Computed values

* tantalum chromium niobium carbide Ta₂Cr₃NbC₆ (#47): DFT-PBEsol Cr–neighbour distance averaged over the 6 closest atoms 2.154 Å
* Ta3Cr2NbC6 (Pmm2): DFT-PBEsol Cr–neighbour distance averaged over the 6 closest atoms 2.151 Å
* titanium aluminum chromium nitride Ti₃AlCrN₅ (#8): DFT-r2SCAN Cr–neighbour distance averaged over the 6 closest atoms 2.082 Å, Al–neighbour distance averaged over the 6 closest atoms 2.033 Å